Calculated properties

Crystal & Space group & Functional & Result & experimental value \\
\hline
LaAlAs$_{2}$ & I$\bar{4}$2d & HSE06+D3 & density 5.59 g/cm³; energy above competing phases 186 meV/atom & - \\
NbV$_{5}$Ni$_{4}$Si$_{2}$ & Imma & r²SCAN & density 6.93 g/cm³; energy above competing phases 73 meV/atom; cohesive energy 5.19 eV/atom; states at Fermi level 0.74 per eV per atom & - \\
GaGe$_{2}$P & Pmm2 & HSE & density 4.69 g/cm³ & - \\
Rh$_{2}$WO$_{6}$ & P4$_{2}$/mnm & r2SCAN+U & density 8.30 g/cm³; energy above competing phases -3 meV/atom & - \\
α-Fe2O3 & R-3c & r2SCAN+U & density 5.23 g/cm³; energy above competing phases -110 meV/atom & density = 5.26 g/cm³ (α (hematite)) \\
IrBe & Pm$\bar{3}$m & r²SCAN & density 15.48 g/cm³; energy above competing phases -121 meV/atom; cohesive energy 6.04 eV/atom; states at Fermi level 0.57 per eV per atom & - \\
K2BeGeTe4 & I-42m & r2SCAN+rVV10 & density 4.59 g/cm³; energy above competing phases 14 meV/atom; cohesive energy 3.13 eV/atom & - \\
CaY$_{3}$Ge$_{3}$ & R3c & r²SCAN & density 4.96 g/cm³; energy above competing phases 54 meV/atom; cohesive energy 4.62 eV/atom; states at Fermi level 0.57 per eV per atom & - \\
Ca$_{3}$Pt$_{2}$ & P4/mbm & r²SCAN & density 6.96 g/cm³; energy above competing phases 38 meV/atom; cohesive energy 4.39 eV/atom; states at Fermi level 0.18 per eV per atom & - \\
VO(AsO$_{4}$)·3H$_{2}$O & P$\bar{4}$ & r2SCAN+rVV10 & density 2.50 g/cm³; energy above competing phases 25 meV/atom; cohesive energy 4.21 eV/atom & - \\
KSi$_{3}$As$_{3}$ & Pbam & r²SCAN & density 3.23 g/cm³; energy above competing phases -53 meV/atom; cohesive energy 3.69 eV/atom & - \\
CrRu$_{3}$ & P6$_{3}$/mmc & r²SCAN & density 11.00 g/cm³; energy above competing phases 41 meV/atom; cohesive energy 5.55 eV/atom; states at Fermi level 0.76 per eV per atom & - \\
Cs$_{4}$NaSnWO$_{3}$F$_{9}$ & R3m & r²SCAN & density 5.10 g/cm³; energy above competing phases 5 meV/atom; cohesive energy 4.52 eV/atom & - \\
Mg$_{2}$CdS$_{3}$ & I4/mmm & r²SCAN & density 3.83 g/cm³; energy above competing phases 51 meV/atom; cohesive energy 3.55 eV/atom & - \\
CeSi & Cmcm & r²SCAN & density 5.70 g/cm³; energy above competing phases -30 meV/atom; cohesive energy 5.07 eV/atom; states at Fermi level 0.77 per eV per atom & CeSi (Pnma): density = 5.67 g/cm³ (X-ray density) \\
TiRh$_{3}$Al$_{2}$ & Immm & r²SCAN & density 8.26 g/cm³; energy above competing phases 13 meV/atom; cohesive energy 5.79 eV/atom; states at Fermi level 0.57 per eV per atom & - \\
Ti$_{29}$N$_{30}$ & P3m1 & r²SCAN & density 5.37 g/cm³; energy above competing phases 39 meV/atom; cohesive energy 6.62 eV/atom; states at Fermi level 0.40 per eV per atom & - \\
Sc$_{2}$RuTe$_{2}$ & I$\bar{4}$2d & r²SCAN & density 6.34 g/cm³; energy above competing phases 145 meV/atom; cohesive energy 4.77 eV/atom; states at Fermi level 0.09 per eV per atom & - \\
MgNi & P4/nmm & r²SCAN & density 4.59 g/cm³; cohesive energy 3.16 eV/atom; states at Fermi level 0.742 per eV per atom & - \\
Mg2GeO4 & Imma & r²SCAN & density 4.26 g/cm³; cohesive energy 5.18 eV/atom & Mg2GeO4 (olivine, Pnma): density = 4.029 g/cm³ (single crystal, 298 K) \\
Na$_{2}$SbAsO$_{6}$ & Imma & r²SCAN & density 4.62 g/cm³; energy above competing phases 83 meV/atom; cohesive energy 4.10 eV/atom & - \\
LaAc2GaN3 & P21 & r²SCAN & density 8.37 g/cm³; energy above competing phases 21 meV/atom; cohesive energy 5.26 eV/atom & - \\
Lu$_{3}$HfCo$_{7}$Ga & R3m & r²SCAN & density 11.14 g/cm³; energy above competing phases 32 meV/atom; cohesive energy 4.87 eV/atom; states at Fermi level 0.56 per eV per atom & - \\
KLaF4 & P-6 & r²SCAN & density 4.55 g/cm³; cohesive energy 5.40 eV/atom & - \\
Ge2MoN4 & P-6m2 & r²SCAN & density 6.15 g/cm³; cohesive energy 4.99 eV/atom & - \\
Lu$_{4}$In$_{2}$Se$_{7}$ & P2$_{1}$/m & r2SCAN+rVV10 & density 7.14 g/cm³; energy above competing phases 97 meV/atom; cohesive energy 4.87 eV/atom & - \\
Ni$_{4}$Pt$_{3}$ & R$\bar{3}$m & r²SCAN & density 14.94 g/cm³; energy above competing phases 92 meV/atom; cohesive energy 5.12 eV/atom; states at Fermi level 0.81 per eV per atom & - \\
Co$_{2}$Ni$_{3}$Sb & P6$_{3}$/m & r²SCAN & density 8.53 g/cm³; energy above competing phases 106 meV/atom; cohesive energy 4.32 eV/atom; states at Fermi level 0.75 per eV per atom & - \\
KTa4C3N2 & R-3m & r²SCAN & density 11.33 g/cm³; energy above competing phases 50 meV/atom; cohesive energy 7.29 eV/atom; states at Fermi level 0.27 per eV per atom & - \\
Ru$_{2}$TaIn & Fm$\bar{3}$m & r²SCAN & density 13.04 g/cm³; energy above competing phases -83 meV/atom; cohesive energy 6.17 eV/atom & - \\
Co$_{7}$CrAs$_{16}$O$_{48}$ & C2/m & r2SCAN+U & density 5.62 g/cm³; energy above competing phases 17 meV/atom & - \\
Ti$_{2}$OsO$_{6}$ & P4$_{2}$/mnm & r²SCAN & density 6.66 g/cm³; energy above competing phases 49 meV/atom; cohesive energy 6.36 eV/atom & - \\